{"formula": "GaSe-type AlTe in a parallel bilayer, interlayer slip from the AbbA BccB to the AbbA CaaC stacking", "case": "stacking listed bottom to top, anions in uppercase", "xc": "rev-vdW-DF2", "remark": "not checked against measurements; sensitive to the choice of valence shells", "energy of a shear domain wall (Frenkel-Kontorova model) [eV/nm]": 0.675, "energy of a tensile domain wall (Frenkel-Kontorova model) [eV/nm]": 1.090, "width of a tensile domain wall (Frenkel-Kontorova model) [nm]": 6.37}
{"formula": "bilayer of MoSSe (S-Mo-Se from the bottom) on MoSSe (Se-Mo-S from the bottom) sliding from AbA BcB to AbA CaC stacking", "case": "at 8 GPa vertical pressure, sites listed from the bottom up, capitals for anions", "xc": "r2SCAN+rVV10", "remark": "not checked against measurements", "energy of a shear domain wall (Frenkel-Kontorova model) [eV/nm]": 1.742, "energy of a tensile domain wall (Frenkel-Kontorova model) [eV/nm]": 2.822, "width of a tensile domain wall (Frenkel-Kontorova model) [nm]": 3.37}
{"formula": "parallel GaSe homobilayer undergoing a sliding-induced stacking transition from AbbA BccB to AbbA CaaC", "case": "in-plane lattice strained -2% along both axes, site letters run upward, cations lowercase and anions uppercase", "xc": "LDA", "remark": "not checked against measurements", "energy of a shear domain wall (Frenkel-Kontorova model) [eV/nm]": 0.683, "energy of a tensile domain wall (Frenkel-Kontorova model) [eV/nm]": 1.130, "width of a tensile domain wall (Frenkel-Kontorova model) [nm]": 7.60}
{"formula": "bilayer of H-WSeTe (Te-W-Se from the bottom) on H-WSeTe (Se-W-Te from the bottom) sliding from AbA BcB to AbA CaC stacking", "case": "stacking listed bottom to top, anions in uppercase", "xc": "optB86b-vdW", "remark": "not checked against measurements; sensitive to the choice of valence shells", "energy of a shear domain wall (Frenkel-Kontorova model) [eV/nm]": 0.911, "energy of a tensile domain wall (Frenkel-Kontorova model) [eV/nm]": 1.409, "width of a tensile domain wall (Frenkel-Kontorova model) [nm]": 6.31}
{"formula": "parallel-stacked WSi₂N₄ bilayer on the sliding path from AbBcBbA BcCaCcB to AbBcBbA CaAbAaC stacking", "case": "in-plane lattice strained -2% along both axes, site letters run upward, cations lowercase and anions uppercase", "xc": "optB86b-vdW", "remark": "not checked against measurements", "energy of a shear domain wall (Frenkel-Kontorova model) [eV/nm]": 1.507, "energy of a tensile domain wall (Frenkel-Kontorova model) [eV/nm]": 2.566, "width of a tensile domain wall (Frenkel-Kontorova model) [nm]": 13.68}
{"formula": "bilayer of WSiGeN4 (N-Si-N-W-N-Ge-N from the bottom) on WSiGeN4 (N-Ge-N-W-N-Si-N from the bottom) sliding from AbBcBbA BcCaCcB to AbBcBbA CaAbAaC stacking", "case": "stacking listed bottom to top, anions in uppercase", "xc": "LDA", "remark": "not checked against measurements", "energy of a shear domain wall (Frenkel-Kontorova model) [eV/nm]": 1.534, "energy of a tensile domain wall (Frenkel-Kontorova model) [eV/nm]": 2.597, "width of a tensile domain wall (Frenkel-Kontorova model) [nm]": 12.20}